SrCuSeF in P4/nmm, No. 129, cell parameters taken from SrCuSF / GGA-PBEsol / lowest zone-centre optic mode frequency (negative when imaginary) 70.39 cm^-1 / average high-frequency dielectric constant 6.141 / zero-frequency electronic refractive index (directional average) 2.478
C8H4N2Se2 in P21/c, No. 14, at 0.5 gigapascals / r2SCAN+D3(BJ) / lowest zone-centre optic mode frequency (negative when imaginary) 34.99 cm^-1
MnCo2Al3 intermetallic in I4/mmm, No. 139 / PET-OMat-S (machine-learned potential) / lowest zone-centre optic mode frequency (negative when imaginary) 155.5 cm^-1
Fe5Pt4Mn in P4/mmm / GGA-PBEsol / lowest zone-centre optic mode frequency (negative when imaginary) 49.94 cm^-1